Calculated properties

At the HSE06 level, La6Pd9Au3Si2Sb10 (space group P2) (pair in the far arrangement) shows a density of states within about 0.4 eV of the Fermi level of 0.276 states/eV per atom. According to vdW-DF-cx, Co3Ni5Cu2 (space group P3m1) has a density of states within about 0.4 eV of the Fermi level of 1.133 states/eV per atom, a spin polarisation near the Fermi level of -66.33 % and a largest spin moment on one atom of 1.697 μB. According to GAM, L12 PtNi3 has a density of states within about 0.4 eV of the Fermi level of 1.436 states/eV per atom, a spin polarisation near the Fermi level of -73.33 % and a largest spin moment on one atom of 0.796 μB. According to vdW-DF2, Ge2Si7C3 (space group Cm) has a density of states within about 0.4 eV of the Fermi level of 0.086 states/eV per atom. At the WC level, HfZr3Ti4N4 (space group Pm) shows a density of states within about 0.4 eV of the Fermi level of 0.542 states/eV per atom. According to HISS, Y2RuCoSi2 (space group P-4m2) has a density of states within about 0.4 eV of the Fermi level of 0.354 states/eV per atom. According to HSE06, the point defect Ga(Sc) in rock-salt scandium monosulfide (space group Fm-3m) (1 in every 16 substituted) has a density of states within about 0.4 eV of the Fermi level of 0.384 states/eV per atom. At the rev-vdW-DF2+U level, the point defect C(N) in La2NiN2 (space group I4/mmm) (1 in every 10 substituted) (remark: doubtful: the average over energy may be far from the value at the Fermi level itself, and can even change the other way) shows a density of states within about 0.4 eV of the Fermi level of 0.324 states/eV per atom. According to OFR2, the point defect V(Ru)^{0} in La2RuFeSi4 (space group Amm2) (cell size N_atoms = 32) has a density of states within about 0.4 eV of the Fermi level of 0.564 states/eV per atom. According to HSE06, Ag substituting for Pd in B2 PdCu (space group Pm-3m) (1 in 16) has a density of states within about 0.4 eV of the Fermi level of 0.236 states/eV per atom. At the r²SCAN+SOC level, the point defect Zn(Al) (11-fold site) in MgPtAl5 (space group P4/mmm) (1 in every 20 substituted) shows a density of states within about 0.4 eV of the Fermi level of 0.315 states/eV per atom. At the PBEsol level, the point defect O(i)^{0} in Nb4B2SnGe (space group P-6m2) (cell size N_atoms = 32) shows a density of states within about 0.4 eV of the Fermi level of 0.434 states/eV per atom. At the r²SCAN+SOC level, the point defect Ru(Cu)^{0} in SrRuCuO5 (space group C2/c) (cell size N_atoms = 32) shows a density of states within about 0.4 eV of the Fermi level of 0.639 states/eV per atom. At the r2SCAN level, the point defect V(N)^{0} (site 1 of 2) in Hf8C3N3S2 (space group P-3m1) (cell size N_atoms = 48) shows a density of states within about 0.4 eV of the Fermi level of 0.303 states/eV per atom. At the rVV10 level, W2MoVS8 (space group Imm2) (remark: doubtful) shows a density of states within about 0.4 eV of the Fermi level of 0.297 states/eV per atom. According to BEEF-vdW, Fe3Pt5CoNi (space group Pm) has a density of states within about 0.4 eV of the Fermi level of 0.905 states/eV per atom, a spin polarisation near the Fermi level of -52.64 %, a largest spin moment on one atom of 3.072 μB and an energy of mixing from Fe3Pt5Ni2 and Fe3Pt5Co2 in the P2/m structure of 1.161 meV/atom. At the r2SCAN level, Y3Co (space group Pnma) shows a density of states within about 0.4 eV of the Fermi level of 1.070 states/eV per atom. At the HISS level, In3Ga3S8 (space group Imm2) shows a density of states within about 0.4 eV of the Fermi level of 0.239 states/eV per atom. According to HSE06, a neutral Se vacancy in a sheet of AgSeO3 (20-atom cell) has a density of states within about 0.4 eV of the Fermi level of 0.071 states/eV per atom. At the HSE06 level, Te substituting for I (3-fold site) in Rb2NbBr2I4 (space group C2/m) (1 in 16) shows a density of states within about 0.4 eV of the Fermi level of 0.270 states/eV per atom. At the PBEsol level, ScHfMo4 (space group F-43m) shows a density of states within about 0.4 eV of the Fermi level of 0.805 states/eV per atom. According to PBEsol, LaY2BiTe2 (space group C2/m) has a density of states within about 0.4 eV of the Fermi level of 0.534 states/eV per atom, a shear modulus (Hill average) of 28.56 GPa, a Young's modulus (Hill average) of 74.39 GPa, an energy of mixing from Y3BiTe2 and La3BiTe2 in the Immm structure of 10.41 meV/atom, a Poisson's ratio (Hill average) of 0.302 and a longitudinal speed of sound in a polycrystal of 3.769 km/s. At the WC level, a neutral Sn vacancy in Sn4S5 (space group I4/m) (36-atom cell) shows a density of states within about 0.4 eV of the Fermi level of 0.359 states/eV per atom. At the PBEsol level, a neutral Zn vacancy (site 2 of 2) in Pd5AgZn4 (space group P4/mmm) (40-atom cell) shows a density of states within about 0.4 eV of the Fermi level of 0.269 states/eV per atom. According to PBEsol, the point defect Bi(Ru) in 4H-barium ruthenate (space group P63/mmc) (1 in every 8 substituted) has a density of states within about 0.4 eV of the Fermi level of 0.605 states/eV per atom. According to revTPSS, 6R-CaSi2 (space group R-3m) has a density of states within about 0.4 eV of the Fermi level of 0.185 states/eV per atom. At the HSE06 level, V2P (space group Pnma) shows a density of states within about 0.4 eV of the Fermi level of 0.527 states/eV per atom. At the r²SCAN+SOC level, the point defect V(Cu)^{0} in NbRh2Cu (space group P4/mmm) (cell size N_atoms = 32) shows a density of states within about 0.4 eV of the Fermi level of 0.279 states/eV per atom. According to HSE06, the point defect Mo(Ta) in TaCuGa2 (space group P4/mmm) (1 in every 8 substituted) has a density of states within about 0.4 eV of the Fermi level of 0.189 states/eV per atom. At the r2SCAN level, Ti8NbWN10 (space group Cmmm) shows a density of states within about 0.4 eV of the Fermi level of 0.439 states/eV per atom. At the r2SCAN level, Ta5Se4 (space group I4/m) shows a density of states within about 0.4 eV of the Fermi level of 0.476 states/eV per atom. According to PBEsol, Pb2TiNbO6 (space group P4/mmm) has a density of states within about 0.4 eV of the Fermi level of 0.263 states/eV per atom.